Simulation summary

| Compound | System | Functional | Remark | Result |
|---|---|---|---|---|
| clean Rh(111) | Cl atom (bonded to Ta, and to 2 Rh of the surface; one of 2 alike) of intact adsorbed TaCl5, areal coverage of 1.01 per square nanometer | r2SCAN ΔSCF on r2SCAN+rVV10 geometries | not checked against measurements | core-level Cl 2p3/2 binding-energy shift (relative to Cl bonded to Ta in gaseous TaCl5, a mean over 5 such atoms, after adding the adsorbate-free surface's work function) -2.12 eV; initial-state part of the Cl 2p3/2 shift (relative to Cl bonded to Ta in gaseous TaCl5, a mean over 5 such atoms, after adding the adsorbate-free surface's work function) 0.64 eV; final-state (screening) part of the Cl 2p3/2 shift (relative to Cl bonded to Ta in gaseous TaCl5, a mean over 5 such atoms, after adding the adsorbate-free surface's work function) -2.76 eV |
| clean Co(0001) | Cl atom (in BCl2; bonded to B, and to Co of the surface; one of 2 alike) of the adsorbed product of the step BCl3 → BCl2* + Cl*, areal coverage of 1.19 per square nanometer | RPBE ΔSCF on r2SCAN+rVV10 geometries | not checked against measurements; the product may have lower forms | core-level Cl 2p3/2 binding-energy shift (relative to Cl bonded to B in gaseous BCl3, after adding the adsorbate-free surface's work function) -2.87 eV |
| bare bixbyite Y2O3(111) | Cl atom (bonded to Mo, and to Y of the surface; Cl-Mo 2.42 Å, Cl-surface Y 3.08 Å) of intact adsorbed MoO2Cl2, coverage 0.52 per nm² | HSE06 ΔSCF on r2SCAN+rVV10 geometries | not checked against measurements; partly dissociated, with a bond stretched by over 18%; at best metastable, as a reacted form is lower | core-level Cl 2p3/2 binding-energy shift (relative to Cl bonded to Mo in gaseous MoO2Cl2) -2.28 eV |
| TiN(100) (clean surface) | Cl atom (bonded to W, and to Ti of the surface; Cl-W 2.56 Å, Cl-surface Ti 2.45 Å) of intact adsorbed WOCl4, areal coverage of 0.86 per square nanometer | PBEsol ΔSCF on r2SCAN+rVV10 geometries | not checked against measurements | core-level Cl 2p3/2 binding-energy shift (relative to Cl bonded to W in gaseous WOCl4, after adding the adsorbate-free surface's work function) -4.31 eV |
| a-HfO2 (6.7 OH/nm²) | Cl atom (in Cl2Hf; bonded to Hf; accepting an H bond from O) of the adsorbed product of the step O-H* + O-HfCl3* → (O)2HfCl2* + HCl (earlier: HfCl4 binds at O-H and loses Cl as HCl), areal coverage of 0.84 per square nanometer | r2SCAN ΔSCF on r2SCAN+rVV10 geometries | not checked against measurements; one small patch, and a learned potential made the glass; the product may have lower forms | core-level Cl 2p3/2 binding-energy shift (relative to Cl bonded to Hf in gaseous HfCl4) -3.12 eV; initial-state part of the Cl 2p3/2 shift (relative to Cl bonded to Hf in gaseous HfCl4) -2.10 eV; final-state (screening) part of the Cl 2p3/2 shift (relative to Cl bonded to Hf in gaseous HfCl4) -1.02 eV |
| O-covered W(110) (0.50 ML, threefold sites, 2×1) | Cl atom (bonded to 3 W of the surface) of reacted MoO2Cl2 (split into ClMoO2 (on W) and Cl (on W)), areal coverage of 0.88 per square nanometer | RPBE ΔSCF on r2SCAN+rVV10 geometries | not checked against measurements; other products may be lower | core-level Cl 2p3/2 binding-energy shift (relative to Cl bonded to Mo in gaseous MoO2Cl2, after adding the adsorbate-free surface's work function) -2.32 eV |
| pristine (010) facet of Pnma NiSi (smallest lattice constant b) | Cl atom (bonded to Ge) of intact adsorbed GeCl4, areal coverage of 0.89 per square nanometer | RPBE ΔSCF on r2SCAN+rVV10 geometries | not checked against measurements; the thin slab distorts; the surface is metastable, as it has a lower form; partly dissociated, with a bond stretched by over 18%; at best metastable, as a reacted form is lower; a charge-transfer final state, so the main line may lie higher | core-level Cl 2p3/2 binding-energy shift (relative to Cl bonded to Ge in gaseous GeCl4, after adding the adsorbate-free surface's work function) -3.22 eV |
| clean Ir(111) | Cl atom (bonded to In, and to Ir of the surface; one of 2 alike) of intact adsorbed InCl3, areal coverage of 0.98 per square nanometer | RPBE ΔSCF on r2SCAN+rVV10 geometries | not checked against measurements; at best metastable, as a reacted form is lower | core-level Cl 2p3/2 binding-energy shift (relative to Cl bonded to In in gaseous InCl3, after adding the adsorbate-free surface's work function) -2.61 eV |
| OH/H-terminated Ge(100)-(2×1) (one of each per dimer, all OH on the same side of the dimer row) | Cl atom (in Cl3Hf; bonded to Hf; one of 3 alike) of reacted HfCl4 (split into Cl3HHfO (with OH from the slab, on O) and Cl (on Ge)), areal coverage of 0.78 per square nanometer | HSE06 ΔSCF on r2SCAN+rVV10 geometries | not checked against measurements; other products may be lower | core-level Cl 2p3/2 binding-energy shift (relative to Cl bonded to Hf in gaseous HfCl4) -2.46 eV |
| bare Mo(110) | Cl atom (bonded to 3 Mo of the surface; one of 3 alike) of reacted NbCl5 (split into Cl2Nb (on Mo) and 3 × Cl (on Mo)), coverage 0.89 per nm² | PBEsol ΔSCF on r2SCAN+rVV10 geometries | not checked against measurements; other products may be lower | core-level Cl 2p3/2 binding-energy shift (relative to Cl bonded to Nb in gaseous NbCl5, a mean over 5 such atoms, after adding the adsorbate-free surface's work function) -1.63 eV |
| InAs(110) (clean surface) | Cl atom (bonded to In of the surface) of the adsorbed product of the step HfCl4 → HfCl3* + Cl*, areal coverage of 0.64 per square nanometer | HSE06 ΔSCF on r2SCAN+rVV10 geometries | not checked against measurements; the product may have lower forms | core-level Cl 2p3/2 binding-energy shift (relative to Cl bonded to Hf in gaseous HfCl4) -3.80 eV |
| clean Ru(0001) | Cl atom (bonded to Si) of intact adsorbed SiMeCl3, areal coverage of 0.99 per square nanometer | PBEsol ΔSCF on r2SCAN+rVV10 geometries | not checked against measurements; at best metastable, as a reacted form is lower; the hole is probably overscreened in this small cell; a charge-transfer final state, so the main line may lie higher | core-level Cl 2p3/2 binding-energy shift (relative to Cl bonded to Si in gaseous SiMeCl3, after adding the adsorbate-free surface's work function) -0.60 eV |